DFT results

Calculations on the reaction O-H* + O-Sn(NMe2)3* → (O)2Sn(NMe2)2* + HNMe2 (later ligand exchange; following O-H* + Sn(NMe2)4 → O-Sn(NMe2)3* + HNMe2; the grafted Sn is bonded to one O of the surface) on α-cristobalite SiO2(101) at a hydroxyl coverage of 4.9 nm⁻² (one OH per silanol Si) (1.63 nm² cell) with r²SCAN+rVV10 (remark: the saddle covers only a later part of the step) yield a TS bond length of the new H-N bond of 1.05 Å, a TS bond length of the new Sn-O bond of 3.03 Å, a saddle-point distance R(O···H) of the bond broken in the reaction of 1.63 Å and a saddle-point distance R(Sn···N) of the bond broken in the reaction of 2.20 Å.